Compound  Symmetry  System  Theory  Remark  Elastic dipole P at charge 0, with P_ij = P δ_ij (positive for expansion of the host) [eV]
zincblende AlAs  No. 216  Sc_Al defect, charge-state-specific ground-state geometry  HSE  not checked against measurements  5.1